When LaAg2GeSi in I4mm (+2.4% biaxial strain in the (001) plane, other dimensions held) is calculated with r2SCAN, the lowest optical phonon at the zone centre (negative if imaginary) is 63.82 cm⁻¹. We ran r2SCAN on Zn$_{4}$SSe$_{2}$Te in I-42m, #121 ([001] axis strained by -3%, remaining dimensions unchanged) and found that its lowest optical phonon at the zone centre (negative if imaginary) is 68.68 cm⁻¹, its mean electronic relative permittivity is 6.577 and its long-wavelength refractive index (mean over directions) is 2.565. We ran PET-MAD-S 1.6 (machine-learned potential) on Sc$_{2}$AlN$_{3}$ in I4/mmm, #139 (+2.25% axial strain in the [001] direction) and found that its lowest optical phonon at the zone centre (negative if imaginary) is 122.9 cm⁻¹. When GaAlPAs in R3m, #160 (-3% axial strain in the [0001] direction) is calculated with r2SCAN, the lowest optical phonon at the zone centre (negative if imaginary) is 74.33 cm⁻¹.